Formula; Space group; Case; Theory; Remark; Net spin moment of the cell [μB]; Largest spin moment on one atom [μB]
CsAgBr2; P2_1/m, No. 11; Te-on-Br substitution (Te_Br) (4-fold site), 1 out of 16; BLYP; -; 0.999; 0.316
zinc silicate-II; -; neutral Li interstitial (Li_i), 28-atom host supercell; DFT (LDA); doubtful; 0.001; 0.000
TiBr3 (titanium tribromide); -; Ru-on-Ti substitution (Ru_Ti) in a sheet, 1 out of 8; DFT-PBEsol; -; 6; 0.821
cubic perovskite rubidium manganese fluoride; -; Ga-on-Mn substitution (Ga_Mn), 1 out of 8; DFT (LDA); -; 4; 4.314
ScGaAl2N4; Pm; neutral N vacancy (next to 3 Al and 1 Ga), 32-atom cell; DFT-PBEsol; doubtful; 0.406; 0.036
GeSi5N8; I-4; neutral N vacancy (next to 1 Ge and 2 Si), 28-atom cell; DFT-PBE; -; 0.999; 0.160
fluorite-type strontium fluoride; -; Ag-on-Sr substitution (Ag_Sr), 1 out of 8; DFT-PBEsol; -; 1; 0.534
Na2Cu2TeO6; C2/m, No. 12; neutral Na on the Cu site (Na_Cu), 33-atom host supercell; DFT-PBEsol; -; 0.000; 0.535